Computed values

rhombohedral AlF₃, molybdenum in an interstitial position (Moᵢ) by r²SCAN (remark: the spin is unsure; a lower state may be missing) -> local moment on the Mo atom (charge -1, in its PAW sphere) 0.93 μB, local moment on the Mo atom (charge -2, in its PAW sphere) 1.74 μB
wurtzite GaN (P63mc), interstitial Mo by r²SCAN (remark: the spin is unsure; a lower state may be missing) -> local moment on the Mo atom (charge +1, in its PAW sphere) 0.80 μB
Pb₂ZrTiO₆ (R3m), molybdenum in an interstitial position (Moᵢ) by r²SCAN (remark: the spin is unsure; a lower state may be missing; this charge state isn't settled) -> local moment on the Mo atom (charge +5, in its PAW sphere) 0.74 μB, local moment on the Mo atom (charge +4, in its PAW sphere) 1.52 μB, local moment on the Mo atom (charge +3, in its PAW sphere) 2.25 μB, local moment on the Mo atom (charge +2, in its PAW sphere) 2.67 μB, local moment on the Mo atom (charge +1, in its PAW sphere) 2.17 μB, local moment on the Mo atom (charge 0, in its PAW sphere) 1.39 μB
monoclinic HfO2 (P21/c), interstitial Mo by r²SCAN (remark: the spin is unsure; a lower state may be missing) -> local moment on the Mo atom (charge +5, in its PAW sphere) 0.70 μB, local moment on the Mo atom (charge +3, in its PAW sphere) 0.71 μB, local moment on the Mo atom (charge +2, in its PAW sphere) 1.61 μB, local moment on the Mo atom (charge +1, in its PAW sphere) 0.81 μB